A Ge dangling bond (backed by three Ge) (charge 0; spin moment 1 μB; 1.4 Å into the Ge from the interface; nearest its centre are Ge at 0.0 Å, Ge at 2.5 Å and Ge at 2.5 Å) in a stack of GeO₂ on (001) germanium was studied in PBEsol on HSE06 geometries (remark: atoms' shifts narrowly missed their lab check; one small model of the interface), where its initial-state Ge 2p binding-energy shift caused by the defect (one atom 3.5 Å from the defect's centre) equals 0.04 eV, its initial-state O 1s binding-energy shift caused by the defect (one atom 3.5 Å from the defect's centre) equals 0.07 eV, its initial-state Ge 2p binding-energy shift caused by the defect (mean over 2 atoms 3.7 Å from the defect's centre) equals 0.01 eV, its initial-state Ge 2p binding-energy shift caused by the defect (mean over 2 atoms 4.0 Å from the defect's centre) equals -0.01 eV, its initial-state O 1s binding-energy shift caused by the defect (one atom 4.1 Å from the defect's centre) equals 0.00 eV and its initial-state Ge 2p binding-energy shift caused by the defect (mean over 2 atoms 4.2 Å from the defect's centre, the lower in value of 2 sorts there) equals -0.01 eV.